compound, system, theory, remark, attacked-Ga Bader charge [e], net atomic charge of the leaving O from Bader analysis [e], Bader charge q of the F from the incoming molecule [e], Bader charge on the transferred H atom [e]
Ga2O3 in non-crystalline form, "reaction Ga-O + HF → Ga-F + H-O of one molecule with one Ga-O bond, once the molecule has reacted with one 1.79 Å bond between the attacked Ga (bonded to 4 O) and the leaving O (bonded to 2 Ga, bond angle 103°), selected for its low transition state", r2SCAN+rVV10, a learned potential made the glass; other bonds change too; the molecule falls apart with next to no barrier; the attacked bond doesn't fully break, 2.00, -1.25, -0.79, 0.64